{"formula": "Co2AlGe", "sg": "Fm-3m", "xc": "DFT-r2SCAN", "site moments (Co) [μB]": 0.80, "site moments (Al) [μB]": -0.04}